Calculated properties

Formula  Case  Functional  Shortest Zr-Cu bond length between adsorbate and surface [Å]
Zr(NMe2)4 adsorbed on bare Cu(111)  not dissociated, surface concentration 0.67E14 cm-2  rev-vdW-DF2  3.08